Simulation summary

rhombohedral scandium indium oxide (ScIn3O6) [No. 146], point defect Ca_{Sc}, on 1 of 4 sublattice sites
functional: GGA-PBEsol
substitution energy: 4.03 eV

A15 V3Si [Pm-3n], Fe substituting for V, 1 in 24
functional: r²SCAN+rVV10
remark: doubtful: it includes the strain energy of another functional's geometry
substitution energy: 0.10 eV

bct Sn [No. 139], point defect As_{Sn}, on 1 of 32 sublattice sites
functional: GGA-PBEsol
remark: doubtful
substitution energy: -0.09 eV

trigonal titanium tin selenide (TiSnSe4) [No. 164], point defect Nb_{Ti}, biaxial ε_∥ = +1% on (0001), doping level 1/4
functional: LDA
remark: doubtful: it includes the strain energy of another functional's geometry
substitution energy: 1.00 eV

orthorhombic magnesium zinc telluride (MgZn2Te3) [No. 44], point defect Bi_{Zn}, on 1 of 10 sublattice sites
functional: AM05
remark: doubtful: it includes the strain energy of another functional's geometry
substitution energy: 2.02 eV

tetragonal iron aluminum oxide (FeAl2O4) [No. 141], point defect Au_{Fe}, on 1 of 4 sublattice sites
functional: GGA-PBEsol
substitution energy: 2.61 eV

cubic Li-Rh-Al compound LiRhAl2 [No. 225], point defect Si_{Al}, on 1 of 16 sublattice sites
functional: GGA-PBEsol
remark: doubtful
substitution energy: 0.17 eV

rock-salt ZrN [No. 225], point defect Hf_{Zr}, on 1 of 16 sublattice sites
functional: AM05
remark: doubtful: it includes the strain energy of another functional's geometry
substitution energy: -0.07 eV

Mg2CdZn3O6 [Cm], Li substituting for Mg (site 2 of 2), 1 in 6
functional: GGA-PBEsol
substitution energy: 3.17 eV

tetragonal SrZrB4C4 [No. 83], point defect Ba_{Sr}, on 1 of 4 sublattice sites
functional: GGA-PBEsol
remark: doubtful
substitution energy: 1.21 eV

tetragonal Hf-Au compound Hf2Au [No. 139], point defect Ti_{Hf}, biaxial ε_∥ = -0.75% on (001), doping level 1/18
functional: r²SCAN+SOC
remark: doubtful: it includes the strain energy of another functional's geometry
substitution energy: 0.21 eV

rutile RuO2, point defect N_{O}, on 1 of 16 sublattice sites
functional: GGA-PBE
remark: doubtful: it includes the strain energy of another functional's geometry
substitution energy: 2.25 eV

hexagonal MoSi2, point defect Nb_{Mo}, on 1 of 9 sublattice sites
functional: revTPSS
remark: doubtful: it includes the strain energy of another functional's geometry
substitution energy: -0.12 eV

Ga3AlAs4 [Amm2], Ge substituting for Al, 1 in 4
functional: r²SCAN
remark: doubtful: it includes the strain energy of another functional's geometry
substitution energy: 2.02 eV

phenacite-type Ge3N4, point defect Al_{Ge}, on 1 of 12 sublattice sites
functional: GGA-PBE
substitution energy: -1.34 eV

tetragonal Zr-Au compound Zr2Au [No. 139], point defect Ga_{Au}, on 1 of 9 sublattice sites
functional: r²SCAN
remark: doubtful: it includes the strain energy of another functional's geometry
substitution energy: 0.48 eV

fluorite-type CoSi2, point defect Bi_{Si}, on 1 of 16 sublattice sites
functional: LDA
remark: doubtful
substitution energy: 3.29 eV

Ni2B [I4/mcm], C substituting for B, 1 in 8
functional: WC
remark: doubtful: it includes the strain energy of another functional's geometry
substitution energy: 2.25 eV

orthorhombic CdZnSSe [No. 25], point defect N_{S}, on 1 of 8 sublattice sites
functional: GGA-PBE
remark: doubtful
substitution energy: 3.39 eV

monoclinic gallium aluminum phosphide (Ga2AlP3) [No. 8], point defect Se_{P} (next to 1 Al and 3 Ga), on 1 of 15 sublattice sites
functional: MACE-MPA-0 (machine-learned potential)
substitution energy: -0.01 eV

rock-salt LiH, point defect Mg_{Li}, on 1 of 27 sublattice sites
functional: GGA-PBEsol
remark: doubtful
substitution energy: 1.69 eV

monoclinic yttrium niobium oxide (YNbO4) [No. 13], point defect Mo_{Nb}, on 1 of 4 sublattice sites
functional: LDA
remark: doubtful: it includes the strain energy of another functional's geometry
substitution energy: 2.68 eV

cubic Na-Mg-Sc compound NaMg4Sc [No. 216], point defect Hf_{Sc}, on 1 of 4 sublattice sites
functional: PET-OMat-S (machine-learned potential)
substitution energy: 1.20 eV

SnBiSbSe4, point defect Cd_{Bi} in a sheet, on 1 of 4 sublattice sites
functional: SCAN
remark: doubtful: it includes the strain energy of another functional's geometry
substitution energy: -0.08 eV